HSE predicts that the Ag2V3S6Se (10-10) surface in No. 189 (14.1-Å-thick slab) (remark: doubtful: it includes the strain energy of another functional's geometry) has a surface energy of 0.9 J/m2. HSE gives the Sc2HfGe2 (1 0 0) surface in No. 127 (10.7-Å-thick slab) a density of states within about 0.2 eV of the Fermi level of 0.799 states/eV per atom. GGA-PBEsol gives a cadmium atom occupying a silver lattice site (Cd_Ag) in Pd5AgSi in No. 123 (1 in every 4 substituted) a density of states within about 0.4 eV of the Fermi level of 0.544 states/eV per atom. HSE gives Sb substituting for N (3-fold site) in P4N6O in Pnnm (1 in 24) a lattice constant a of 6.114 Å, a lattice constant b of 6.940 Å, a lattice constant c of 6.903 Å, a mean distance from the doped site to its 3 nearest neighbours of 2.446 Å and a change in volume per atom of 2.190 %. optB88-vdW gives the La2GaAl2Ge (11-20) surface in No. 187 (6.5-Å-thick slab) (remark: doubtful: it includes the strain energy of another functional's geometry) a surface energy of 1.3 J/m2. optPBE-vdW predicts that the SrTlO2Br (0 1 0) surface in No. 11 (8.7-Å-thick slab) has an electron affinity of 3.7 eV. r²SCAN+SOC predicts that a calcium atom occupying a zirconium lattice site (Ca_Zr) (15-fold site) in D88 Zr5Si3 (1 in every 20 substituted) (remark: doubtful: it includes the strain energy of another functional's geometry) has a substitution energy of 1.3 eV. GGA-PBEsol predicts that a lanthanum atom occupying a strontium lattice site (La_Sr) in double perovskite Sr2CoMoO6 in No. 87 (1 in every 6 substituted) (remark: not the ground state) has a substitution energy of -1.4 eV. r²SCAN predicts that a vanadium atom occupying a molybdenum lattice site (6-fold site) in WMo9Ge6 in No. 5 (1 in every 18 substituted) has a substitution energy of -0.9 eV. HSE gives Al2BP2As in P3m1 (remark: doubtful: it includes the strain energy of another functional's geometry) an energy of formation of -0.4 eV/atom. MACE-MPA-0 (machine-learned potential) predicts that an antimony atom occupying a germanium lattice site (Sb_Ge) (6-fold site) in BaGe7P12 in No. 148 (1 in every 14 substituted) has a substitution energy of 0.2 eV. vdW-DF3-opt2 gives a neutral strontium-on-titanium antisite defect (Sr_Ti) in Sr2TiPd3As4 in No. 115 (40-atom cell, chemical potentials of the pure elements) (remark: doubtful: it includes the strain energy of another functional's geometry) a defect formation energy of 0.1 eV.